## polar orthorhombic (Pca21) ZrO2 with Sc on 12.5% of the cation sites and compensating vacancies on 3.12% of the O sites, (001) film at 0% biaxial strain, one quasi-random Zr28Sc4O62 cell, uniform polarization reversal with oxygen crossing the cation planes, through Pbcm
DFT-PBEsol results
remark: the same calculation in r2SCAN+rVV10 missed its lab check; real films switch at far lower fields
intrinsic coercive field from the maximum slope of the switching path, forward: 17.7 MV/cm
intrinsic coercive field from the maximum slope of the switching path, backward: 17.6 MV/cm

## Ruddlesden–Popper (RP) compound Ba4Ti3O10, (001) film at 0% biaxial strain, space group Fmm2, the ideal Ruddlesden-Popper cell's axes a ≤ b, single domain at 0 K and fixed strain
r²SCAN+rVV10 with PBEsol's Born charges and ε∞ results
remark: this method missed its lab check; the cell is polar, so this may be a frozen ferroelectric's response
out-of-plane εr between E = −1 and +1 MV/cm: 37.9
induced OOP polarization at a bias field of 1 MV/cm: 3.27 μC/cm²
energy-storage density W at 1 MV/cm normal to the film: 1.63 J/cm³

## sinoite (Si2N2O), Cr_Si, spin-polarized, total moment 3 μB at charge state -3 and 4 μB at charge state -4
DFT (r2SCAN) results
remark: one charge is never the lowest (negative U); the same atoms are lower as another defect; the spin is unsure; an unsure charge correction; one charge would lose its carrier to a band; such values missed their lab check
E(q = -3, Req of q = -4) − E(q = -3, Req of q = -3): 0.79 eV
dimensionless Huang–Rhys coupling constant S for the defect relaxing in charge state -3 from its charge -4 geometry: 16
1D effective phonon energy ħΩ, charge -3, -3/-4 CCD: 40 meV
E(q = -4, Req of q = -3) − E(q = -4, Req of q = -4): 0.78 eV
dimensionless Huang–Rhys coupling constant S for the defect relaxing in charge state -4 from its charge -3 geometry: 15
1D effective phonon energy ħΩ, charge -4, -3/-4 CCD: 39 meV

## clean Rh(111), band of the symmetric C-H stretch of CH3 bonded to O (one mode per cell) at the reacting site before the step OMe* → O* + CH3* (earlier: OMe is adsorbed alone), A_cell = 1.0 nm²
rev-vdW-DF2 results
remark: not checked against measurements
IR band intensity per simulation cell (electric field along the surface normal): 20 km/mol

## 6-cation-layer unsupported (101) slab of anatase TiO2 (space group I41/amd), 2×1, no adsorbates, 2 Dy_Ti + 1 V_O / 39 Å², dopants in the outermost cation layer
LDA on r²SCAN+rVV10 geometries results
remark: not checked against measurements
solution energy (taking up bixbyite Dy2O3 and giving off rutile TiO2): 0.760 eV per Dy
vacuum-level step change ΔΔE_vac (doped minus undoped, dopant side minus opposite side): -1.18 eV

## reaction Si2H6* → 2 SiH3* on Ru/Si-terminated CsCl-type RuSi(110) precovered with 14.4 Si per nm², lateral cell area: 0.97 nm²
r²SCAN+rVV10//rev-vdW-DF2 results
remark: the same calculation in rev-vdW-DF2 missed its lab check on clean surfaces' barriers; the surface itself rearranges
activation energy (Ea) relative to the adsorbed reactant state: 1.22 eV
Ea,rev (from separately adsorbed products): 1.79 eV
transition-state energy relative to the gas-phase reactant: 0.87 eV

## ordered Hf0.5Zr0.5O2 in Pc, Ga_Hf-H_i associate, ordered alloy, lowest-energy configuration for each charge state
DFT (r2SCAN) results
remark: not checked against measurements
lowest eigenvalue of the elastic dipole tensor in charge state 0 (positive for lattice expansion): -4.8 eV
intermediate principal elastic dipole component, charge 0 (sign convention: positive = expansive): -0.1 eV
largest principal value of the elastic dipole tensor in charge state 0 (positive for lattice expansion): 8.9 eV

## gaseous Zn(OMe), name: methoxozinc
binary-encounter-Bethe (BEB) theory on G0W0 levels//ωB97X-D3(BJ) results
remark: not checked against measurements
total ionization cross section at an incident electron energy of 10 eV: 0.180 Å²
total ionization cross section at an incident electron energy of 12 eV: 0.719 Å²
total ionization cross section at an incident electron energy of 15 eV: 1.53 Å²
total ionization cross section at an incident electron energy of 20 eV: 3.13 Å²
total ionization cross section at an incident electron energy of 30 eV: 5.48 Å²
total ionization cross section at an incident electron energy of 50 eV: 7.59 Å²

## GaP (F-43m) with 6.25% of the Ga atoms replaced by C (1.5×10²¹ cm⁻³), neutral dopants arranged periodically, fixed undoped r2SCAN cell, without spin-orbit interaction
LAK on r²SCAN geometries results
remark: not checked against measurements
conduction valley offset ΔEL from the band edge (undoped host): 0.234 eV
conduction valley offset ΔEΓ from the band edge (undoped host): 0.657 eV

## hydroxylated monoclinic HfO2(001), with 7.6 bridging OH per nm², reaction O-H* + O-SiH2(NEt2)* → (O)2SiH2* + HNEt2 (later ligand exchange; following O-H* + SiH2(NEt2)2 → O-SiH2(NEt2)* + HNEt2; the grafted Si is bonded to one O of the surface), 1.06 nm² cell
RPBE//r²SCAN+rVV10 results
remark: r2SCAN+rVV10 missed its lab check on barriers
activation energy: 0.71 eV
reverse barrier from the adsorbed products: 1.50 eV

## β-Ga2O3 in C2/m, Zn on Ga's site next to interstitial H, on the Ga site with 4 O neighbours at a mean 1.84 Å, net spin 1 μB at charge +1 and 0 μB at charge 0
hybrid DFT (HSE06) results
remark: such values missed their lab check
1D effective phonon energy ħΩ, charge +1, +1/0 CCD: 33 meV
E(q = 0, Req of q = +1) − E(q = 0, Req of q = 0): 1.34 eV
dimensionless Huang–Rhys coupling constant S for the defect relaxing in charge state 0 from its charge +1 geometry: 31
1D effective phonon energy ħΩ, charge 0, +1/0 CCD: 39 meV
emission FWHM at 0 K for electron capture in charge state +1: 0.62 eV

## gaseous CaI2, name: calcium diiodide
binary-encounter-Bethe (BEB) theory on G0W0 levels//ωB97X-D3(BJ) results
remark: not checked against measurements
total ionization cross section at an incident electron energy of 70 eV: 14.8 Å²
total ionization cross section at an incident electron energy of 100 eV: 13.2 Å²
total ionization cross section at an incident electron energy of 200 eV: 9.26 Å²
total ionization cross section at an incident electron energy of 500 eV: 4.94 Å²
total ionization cross section at an incident electron energy of 1000 eV: 2.88 Å²

## amorphous Ga-Zn oxide (Ga:Zn = 1:5), O atom (bonded to 1 Ga and 3 Zn at 1.85 to 2.33 Å), defect-free, quenched sample 7
DFT (r2SCAN) results
remark: such values missed their lab check; a learned potential made the glass
electric quadrupole coupling constant C_Q of the O-17 nucleus: -3.40 MHz
quadrupole asymmetry parameter η: 0.38

## diffusion of the Al vacancy along the coincidence interface of Al-terminated θ-CuAl2(001) with N-terminated WC-type TaN(0001), 3:15 supercell match, relative rotation 15°, with the strain (0.1% and -3.7%) applied to TaN
DFT-PBEsol results
remark: the same calculation in r2SCAN missed its lab check; an idealized interface
migration energy barrier in the [010] direction: 1.25 eV
migration energy barrier in the [-100] direction: 1.25 eV
minimum migration barrier over directions, relative to the bulk value: 0.73 eV
migration barrier in the easiest direction minus the bulk's, plus the segregation energy: -0.19 eV

## clean Ru(0001), N atom (bonded to C and Mo, and to 2 Ru of the surface) of intact adsorbed Mo(NtBu)2(NMe2)2, coverage = 0.63/nm2
r²SCAN ΔSCF on r²SCAN+rVV10 geometries results
remark: its lab check passed, but had no case like this; partly dissociated, with a bond stretched by over 18%
N 1s core-level binding energy (CLBE, Fermi-level reference, aligned to one measured peak): 397.05 eV

## symmetric Σ5 [001] tilt grain boundary on the (210) plane of CsCl-type RuAl containing Cu in place of Al, boundary loaded with 0.84 solute atoms per nm²
PBEsol + Landauer transport results
remark: the same calculation in r2SCAN missed its lab check on pure metals' clean boundaries; may not be converged
ΔγGB (specific resistance change from the clean GB): -0.060 fΩ m²
specific resistance (resistance × area): 1.64 fΩ m²
mean electron reflection probability: 68.7 %
area-normalized Landauer conductance: 0.4185 ×10¹⁵ S/m²

## bixbyite In2O3 in Ia-3, Al_In-Al_In associate, charge +1, spin 1/2, on the In site with 6 O at a mean 2.18 Å and the In site with 6 O at a mean 2.19 Å, about C1 symmetry, nucleus: In with 6 O at 2.11 to 2.32 Å, 2.32 Å from the atom with the most spin
PBEsol on HSE06 geometries results
remark: the isotropic part lacks core polarization
isotropic hyperfine coupling constant a_iso for ¹¹⁵In: -150 MHz
b(¹¹⁵In) (A∥ = a + 2b): -3.01 MHz

## gas-phase abstraction pathway from WOF4 + SiH3 to WOF3 + SiH3F
PBE0-D3(BJ)//ωB97X-D3(BJ) results
remark: the same calculation in ωB97M-V missed its lab check on transition metals' reaction enthalpies; strong spin-orbit coupling is left out
298 K reaction enthalpy: -78.1 kJ mol⁻¹

## gaseous Sn(allyl)Cl3, name: (allyl)trichlorotin
ωB97M-V//ωB97X-D3(BJ) results
Cl 3p component of the MO hosting the attached electron after dissociation of the anion: 40 %
Sn 5s component of the MO hosting the attached electron after dissociation of the anion: 30 %
Sn 5p component of the MO hosting the attached electron after dissociation of the anion: 20 %
C 2p component of the MO hosting the attached electron after dissociation of the anion: 8 %
RMS radius of the excess-electron orbital in the fragmented anion: 2.4 Å

## clean Mo(110), band of the symmetric stretch of H bonded to Mo and Si (mixed with the antisymmetric stretch of H bonded to Mo and Si; 2 modes per cell) at the reacting site after the step SiH2Cl2 → SiH2Cl* + Cl*, A_cell = 1.1 nm²
r²SCAN+rVV10 results
remark: such values missed their lab check in r2SCAN+rVV10; the product may have lower forms
intensity-weighted harmonic frequency ΣI_iω_i/ΣI_i: 1547 cm⁻¹
harmonic band position after H → D exchange: 1100 cm⁻¹

## Br2-induced oxidation in water of the Ga–Sb linkage in a Ga(OH)2(H2O)–SbH2 cluster representing GaSb, 3 more waters included explicitly, 1 mol dm⁻³ etchant, oxidation proceeds stepwise
ωB97M-V/C-PCM//B3LYP-D4 results
remark: this method missed its lab check; in ωB97M-V/SMD it lies below a neighboring minimum, so is no barrier from that side; includes the metal's uptake of water; the metal may hold too few waters
free energy of the third transition state (Ga-Sb bond breaking) with respect to the isolated reactants at 25 °C: -190.3 kJ mol⁻¹

## bare monoclinic ZrO2(-111), F atom (bonded to Xe, and to Zr of the surface) of intact adsorbed XeF2, coverage 0.75 per nm²
PBEsol ΔSCF on r²SCAN+rVV10 geometries results
remark: its lab check passed, but had no case like this; at best metastable, as a reacted form is lower; less sure, as electrons probably drifted into a level that the hole pulls down
F 1s binding energy (referenced to the vacuum level of the adsorbate-free surface, calibrated to one measured line): 690.42 eV

## In-Ga-O in the amorphous phase (In:Ga at. ratio 2:1), O atom (neighbours Ga at 1.91 Å (which has 4 O), Ga at 1.97 Å (5 O), In at 2.23 Å (5 O), In at 2.26 Å (5 O); 2.9 Å from the defect) at an O vacancy (charge +2; the missing O was bonded to 2 In and 1 Ga; nearest metals Ga at 1.8 Å, In at 2.5 Å, In at 2.6 Å, In at 2.9 Å and In at 3.4 Å), 1 eV smearing, energy calibration from the experimental ZnO peak position
LAK with a full core hole on r²SCAN geometries results
remark: not checked against measurements; a learned potential made the glass; includes a lasting rearrangement of the glass
O K-edge XANES peak height (absolute cross section, peak 1 of 4): 1.28 Mb
O K-edge absorption cross section at the 2nd of 4 peaks: 0.59 Mb
O K-edge XANES intensity at the top of peak 3 of 4 (as a cross section): 0.56 Mb
O K-edge absorption cross section at the 4th of 4 peaks: 0.48 Mb

## rutile SnO2 in P42/mnm, S on O's site, net spin 1 μB at charge +1 and 0 μB at charge 0
DFT (r2SCAN) results
remark: one charge is never the lowest (negative U)
configuration coordinate displacement ΔQ for the +1/0 transition: 3.14 amu^½ Å
maximum ionic displacement between the +1 and 0 charge states: 0.36 Å